Computed values

crystal	system	theory	remark	initial-state In 1s core-level shift (CLS) from the mean In binding energy in the defect-free film [eV]	initial-state indium 1s core-electron binding energy minus that of the same atom without the defect [eV]
amorphous form of In2O3	In atom (bonded to 5 O and 1 H; to 6 O without the defect; 2.20 Å from the defect) at an O vacancy holding one H (charge +1; as H on metal; the missing O was bonded to 4 In; nearest metals In at 2.0 Å, In at 2.1 Å, In at 2.2 Å, In at 2.9 Å and In at 3.5 Å)	r2SCAN	not checked against measurements; a learned potential made the glass; without the cell's charged background, about 0.2 eV higher per unit of positive charge; with the core hole its sign may differ	0.63	0.38